* intermetallic Ba2Au4Zn3In (P-4m2): r²SCAN bulk modulus B 64 GPa
* sodium cadmium bromide Na2CdBr4 (Cmmm): r2SCAN+rVV10 bulk modulus B 18 GPa
* ScHf3Zr3N8 (R-3m): r²SCAN bulk modulus B 246 GPa
* PtIr2Te6 (C2/m): r2SCAN+rVV10 bulk modulus B 91 GPa